According to vdW-DF-C09, NbWS4 (P-6m2) (-0.8% biaxial strain in the (0001) plane) has a density of states within about 0.2 eV of the Fermi energy of 0.423 states/eV per atom, a strain energy of 1.957 meV per atom and an average in-plane stress (σxx + σyy)/2 (tensile > 0) of -2.311 GPa.